{"formula": "Ba2O5I", "sg": "C2", "case": "on the lattice of Sr2O5I", "xc": "DFT-HSE06", "N(E) within ~0.2 eV of EF [states/eV per atom]": 0.415}
{"formula": "MgAg3", "sg": "I4/mmm", "xc": "r2SCAN+D3(BJ)", "N(E) within ~0.2 eV of EF [states/eV per atom]": 0.267, "average Fermi velocity [10⁵ m/s]": 13.64}
{"formula": "tetragonal NbSiP", "sg": "P4/nmm, #129", "xc": "r2SCAN+SOC", "N(E) within ~0.2 eV of EF [states/eV per atom]": 0.224}
{"formula": "cubic LuAl", "sg": "Pm-3m, #221", "case": "+0.8% uniaxial deformation along [001]", "xc": "DFT-PBEsol", "N(E) within ~0.2 eV of EF [states/eV per atom]": 0.403, "average Fermi velocity [10⁵ m/s]": 6.363, "E(ε) − E(0) [meV per atom]": 0.122, "stress along the uniaxial loading direction (positive for tension) [GPa]": 0.247}
{"formula": "orthorhombic ZrTa2NbB4", "sg": "Pmm2, #25", "xc": "rev-vdW-DF2", "N(E) within ~0.2 eV of EF [states/eV per atom]": 0.244}
{"formula": "Mo6PtAg", "sg": "Pm-3", "xc": "HSE03", "N(E) within ~0.2 eV of EF [states/eV per atom]": 0.655}
{"formula": "tetragonal TaPd", "sg": "P4/mmm, #123", "xc": "rMS-RPBEl", "N(E) within ~0.2 eV of EF [states/eV per atom]": 0.726, "average Fermi velocity [10⁵ m/s]": 5.473}
{"formula": "L12 PtNi3", "case": "biaxially strained by +1.5% in the (001) plane, cell otherwise fixed", "xc": "DFT-PBEsol", "N(E) within ~0.2 eV of EF [states/eV per atom]": 1.634, "average Fermi velocity [10⁵ m/s]": 2.543, "near-EF spin polarization [%]": -65.79, "largest local magnetic moment (spin contribution) [μB]": 0.738, "E(ε) − E(0) [meV per atom]": 8.234, "mean in-plane stress σ∥ (positive = tensile) [GPa]": 7.221}